{"compound": "Ru3CrV2", "space_group": "Cmmm", "method": "r²SCAN", "imaginary part of the dielectric constant due to interband transitions at 0.5 eV": 90, "imaginary part of the dielectric constant due to interband transitions at 0.75 eV": 62, "imaginary part of the dielectric constant due to interband transitions at 1 eV": 43, "imaginary part of the dielectric constant due to interband transitions at 1.25 eV": 42, "imaginary part of the dielectric constant due to interband transitions at 1.5 eV": 40, "imaginary part of the dielectric constant due to interband transitions at 2 eV": 37}
{"compound": "Sc2Rh3In", "space_group": "P-3m1", "method": "r²SCAN", "imaginary part of the dielectric constant due to interband transitions at 3 eV": 9.7, "imaginary part of the dielectric constant due to interband transitions at 5 eV": 13}